DFT results

compound; system; functional; remark; result
reaction Ru(chd)(CO)* → Ru(chd)* + CO* on Ru(10-15); chd: 1,3-cyclohexadiene; r2SCAN+rVV10//rev-vdW-DF2; this method puts whole depositions too far uphill; reaction energy (each species adsorbed separately) -0.43 eV
cubic BP; antimony on the boron site (Sb_B), in the q = +2 charge state; DFT-r2SCAN; -; "distance from Sb to P (the 4 nearest P) 2.34 Å; stretching force constant between Sb and P (the 4 nearest P) 15.3 eV/Å²"
a-HfO2 slab with 6.7 surface OH per nm²; CF3COOH adsorbed, in-plane cell area 1.19 nm², pressure of the gas 10 Pa; transition-state theory on ωB97M-V//r2SCAN+rVV10; "not checked against measurements; one patch of a glass that a learned potential made"; log10 of the equilibrium fractional coverage by the intact molecule, ignoring reactions (250 °C) -3.2
dicobalt hexacarbonyl tert-butylacetylene adsorbed on 4H-SiC(0001), with one H on each top Si atom; coverage 0.64 per nm², intact; ωB97M-V//r2SCAN+rVV10; not checked against measurements; adsorption energy (negative if bound) -0.76 eV